First-principles data

When Rb6BaBi7O21 in R-3 (start: r²SCAN) is calculated with G0W0 from r2SCAN, the quasiparticle band narrowing at the Fermi energy (G₀W₀ on top of r²SCAN) is -16 % and the width of the occupied bands in r²SCAN-based single-shot GW is 11.80 eV.
When NaSnS2 in R-3m is calculated with G0W0 from r2SCAN, the quasiparticle band narrowing at the Fermi energy (G₀W₀ on top of r²SCAN) is 2 %, the width of the occupied bands in r²SCAN-based single-shot GW is 1.13 eV and the Fermi-level renormalisation factor Z from single-shot GW on r²SCAN is 0.62.
We ran G0W0 from r2SCAN on Rb3KBi4O12 in P4/mmm, tetragonal and found that its quasiparticle band narrowing at the Fermi energy (G₀W₀ on top of r²SCAN) is -4 %, its width of the occupied bands in r²SCAN-based single-shot GW is 12.67 eV and its Fermi-level renormalisation factor Z from single-shot GW on r²SCAN is 0.52.
When Ge2SbO6 in P-31m, trigonal is calculated with G0W0 from r2SCAN, the quasiparticle band narrowing at the Fermi energy (G₀W₀ on top of r²SCAN) is 0.00 %, the width of the occupied bands in r²SCAN-based single-shot GW is 12.38 eV and the Fermi-level renormalisation factor Z from single-shot GW on r²SCAN is 0.60.
We ran G0W0 from r2SCAN on Ba2BiZnO6 in Fm-3m, cubic and found that its quasiparticle band narrowing at the Fermi energy (G₀W₀ on top of r²SCAN) is 3 %, its width of the occupied bands in r²SCAN-based single-shot GW is 5.65 eV and its Fermi-level renormalisation factor Z from single-shot GW on r²SCAN is 0.52.
When Ge3SbO8 in Immm, orthorhombic is calculated with G0W0 from r2SCAN, the quasiparticle band narrowing at the Fermi energy (G₀W₀ on top of r²SCAN) is -6 %, the width of the occupied bands in r²SCAN-based single-shot GW is 3.07 eV and the Fermi-level renormalisation factor Z from single-shot GW on r²SCAN is 0.62.
We ran G0W0 from r2SCAN on BaNb3O6 in P6_322, hexagonal and found that its quasiparticle band narrowing at the Fermi energy (G₀W₀ on top of r²SCAN) is -6 %, its width of the occupied bands in r²SCAN-based single-shot GW is 0.70 eV and its Fermi-level renormalisation factor Z from single-shot GW on r²SCAN is 0.60.
We ran G0W0 from r2SCAN on AlGe2S4 in Fd-3m, cubic and found that its quasiparticle band narrowing at the Fermi energy (G₀W₀ on top of r²SCAN) is 0.00 %, its width of the occupied bands in r²SCAN-based single-shot GW is 9.19 eV and its Fermi-level renormalisation factor Z from single-shot GW on r²SCAN is 0.65.
We ran G0W0 from r2SCAN on HgTaS2 in R-3m and found that its quasiparticle band narrowing at the Fermi energy (G₀W₀ on top of r²SCAN) is -2 %, its width of the occupied bands in r²SCAN-based single-shot GW is 7.35 eV and its Fermi-level renormalisation factor Z from single-shot GW on r²SCAN is 0.69.
When KSb2O4 in Fd-3m is calculated with G0W0 from r2SCAN, the quasiparticle band narrowing at the Fermi energy (G₀W₀ on top of r²SCAN) is -7 %, the width of the occupied bands in r²SCAN-based single-shot GW is 7.63 eV and the Fermi-level renormalisation factor Z from single-shot GW on r²SCAN is 0.56.
When SnNb3O8 in Pmmm, orthorhombic is calculated with G0W0 from r2SCAN, the quasiparticle band narrowing at the Fermi energy (G₀W₀ on top of r²SCAN) is 6 %, the width of the occupied bands in r²SCAN-based single-shot GW is 1.24 eV and the Fermi-level renormalisation factor Z from single-shot GW on r²SCAN is 0.60.
We ran G0W0 from r2SCAN on Sr2GaGeO6 in Fm-3m, cubic and found that its quasiparticle band narrowing at the Fermi energy (G₀W₀ on top of r²SCAN) is 8 %, its width of the occupied bands in r²SCAN-based single-shot GW is 10.29 eV and its Fermi-level renormalisation factor Z from single-shot GW on r²SCAN is 0.47.
When AlGe3O8 in Cmmm, orthorhombic is calculated with G0W0 from r2SCAN, the quasiparticle band narrowing at the Fermi energy (G₀W₀ on top of r²SCAN) is 1 %, the width of the occupied bands in r²SCAN-based single-shot GW is 10.50 eV and the Fermi-level renormalisation factor Z from single-shot GW on r²SCAN is 0.43.
When RbBiInCl6 in F-43m, cubic is calculated with G0W0 from r2SCAN, the quasiparticle band narrowing at the Fermi energy (G₀W₀ on top of r²SCAN) is -6 %, the width of the occupied bands in r²SCAN-based single-shot GW is 0.89 eV and the Fermi-level renormalisation factor Z from single-shot GW on r²SCAN is 0.64.
We ran G0W0 from r2SCAN on Ca2GeN2 in P42/mbc and found that its quasiparticle band narrowing at the Fermi energy (G₀W₀ on top of r²SCAN) is -10 %, its width of the occupied bands in r²SCAN-based single-shot GW is 5.09 eV and its Fermi-level renormalisation factor Z from single-shot GW on r²SCAN is 0.71.
When TaO2 (tantalum dioxide) in I4_1/amd, tetragonal is calculated with G0W0 from r2SCAN, the quasiparticle band narrowing at the Fermi energy (G₀W₀ on top of r²SCAN) is -2 %, the width of the occupied bands in r²SCAN-based single-shot GW is 1.58 eV and the Fermi-level renormalisation factor Z from single-shot GW on r²SCAN is 0.68.
We ran G0W0 from r2SCAN on BiGeO4 in I4_1/a, tetragonal and found that its quasiparticle band narrowing at the Fermi energy (G₀W₀ on top of r²SCAN) is -9 %, its width of the occupied bands in r²SCAN-based single-shot GW is 8.82 eV and its Fermi-level renormalisation factor Z from single-shot GW on r²SCAN is 0.56.
We ran G0W0 from r2SCAN on SbI4 in P-43m, cubic and found that its quasiparticle band narrowing at the Fermi energy (G₀W₀ on top of r²SCAN) is -25 %, its width of the occupied bands in r²SCAN-based single-shot GW is 3.36 eV and its Fermi-level renormalisation factor Z from single-shot GW on r²SCAN is 0.60.
When CsPb2F6 in Fm-3m, cubic is calculated with G0W0 from r2SCAN, the quasiparticle band narrowing at the Fermi energy (G₀W₀ on top of r²SCAN) is -3 %, the width of the occupied bands in r²SCAN-based single-shot GW is 9.16 eV and the Fermi-level renormalisation factor Z from single-shot GW on r²SCAN is 0.56.
When Ta2O3F3 in R-3m, rhombohedral is calculated with G0W0 from r2SCAN, the quasiparticle band narrowing at the Fermi energy (G₀W₀ on top of r²SCAN) is 8 %, the width of the occupied bands in r²SCAN-based single-shot GW is 0.49 eV and the Fermi-level renormalisation factor Z from single-shot GW on r²SCAN is 0.58.
We ran G0W0 from r2SCAN on Bi2InO6 in P4_2/mnm, tetragonal and found that its quasiparticle band narrowing at the Fermi energy (G₀W₀ on top of r²SCAN) is -7 %, its width of the occupied bands in r²SCAN-based single-shot GW is 7.48 eV and its Fermi-level renormalisation factor Z from single-shot GW on r²SCAN is 0.61.
We ran G0W0 from r2SCAN on KNbO2F in P4/mmm, tetragonal and found that its quasiparticle band narrowing at the Fermi energy (G₀W₀ on top of r²SCAN) is 11 %, its width of the occupied bands in r²SCAN-based single-shot GW is 1.11 eV and its Fermi-level renormalisation factor Z from single-shot GW on r²SCAN is 0.59.
We ran G0W0 from r2SCAN on In4O6F in P-43m, cubic and found that its quasiparticle band narrowing at the Fermi energy (G₀W₀ on top of r²SCAN) is 0.00 %, its width of the occupied bands in r²SCAN-based single-shot GW is 7.99 eV and its Fermi-level renormalisation factor Z from single-shot GW on r²SCAN is 0.54.
When KPbO3 in Pm-3m, cubic is calculated with G0W0 from r2SCAN, the quasiparticle band narrowing at the Fermi energy (G₀W₀ on top of r²SCAN) is 15 %, the width of the occupied bands in r²SCAN-based single-shot GW is 9.99 eV and the Fermi-level renormalisation factor Z from single-shot GW on r²SCAN is 0.46.
When SbO2 (diantimony tetroxide) in R32, rhombohedral is calculated with G0W0 from r2SCAN, the quasiparticle band narrowing at the Fermi energy (G₀W₀ on top of r²SCAN) is -10 %, the width of the occupied bands in r²SCAN-based single-shot GW is 13.23 eV and the Fermi-level renormalisation factor Z from single-shot GW on r²SCAN is 0.64.
We ran G0W0 from r2SCAN on KBa2SrTi2Ta2O12 in P-4m2 and found that its quasiparticle band narrowing at the Fermi energy (G₀W₀ on top of r²SCAN) is 9 %, its width of the occupied bands in r²SCAN-based single-shot GW is 0.33 eV and its Fermi-level renormalisation factor Z from single-shot GW on r²SCAN is 0.55.
When CsSbCl3 in Pm-3m is calculated with G0W0 from r2SCAN, the quasiparticle band narrowing at the Fermi energy (G₀W₀ on top of r²SCAN) is 4 %, the width of the occupied bands in r²SCAN-based single-shot GW is 0.84 eV and the Fermi-level renormalisation factor Z from single-shot GW on r²SCAN is 0.66.
When HgCd4O5 in I4/m, tetragonal is calculated with G0W0 from r2SCAN, the quasiparticle band narrowing at the Fermi energy (G₀W₀ on top of r²SCAN) is -19 %, the width of the occupied bands in r²SCAN-based single-shot GW is 4.72 eV and the Fermi-level renormalisation factor Z from single-shot GW on r²SCAN is 0.66.
When SnF3 in R-3c, rhombohedral is calculated with G0W0 from r2SCAN, the quasiparticle band narrowing at the Fermi energy (G₀W₀ on top of r²SCAN) is 2 %, the width of the occupied bands in r²SCAN-based single-shot GW is 3.29 eV and the Fermi-level renormalisation factor Z from single-shot GW on r²SCAN is 0.59.
When Ba2SnSbO6 in Fm-3m, cubic is calculated with G0W0 from r2SCAN, the quasiparticle band narrowing at the Fermi energy (G₀W₀ on top of r²SCAN) is -7 %, the width of the occupied bands in r²SCAN-based single-shot GW is 10.74 eV and the Fermi-level renormalisation factor Z from single-shot GW on r²SCAN is 0.68.
We ran G0W0 from r2SCAN on LiGa4GeO8 in F-43m, cubic and found that its quasiparticle band narrowing at the Fermi energy (G₀W₀ on top of r²SCAN) is -4 %, its width of the occupied bands in r²SCAN-based single-shot GW is 2.32 eV and its Fermi-level renormalisation factor Z from single-shot GW on r²SCAN is 0.56.
When Sr2MgSbO6 in Fm-3m, cubic is calculated with G0W0 from r2SCAN, the quasiparticle band narrowing at the Fermi energy (G₀W₀ on top of r²SCAN) is 9 %, the width of the occupied bands in r²SCAN-based single-shot GW is 5.98 eV and the Fermi-level renormalisation factor Z from single-shot GW on r²SCAN is 0.46.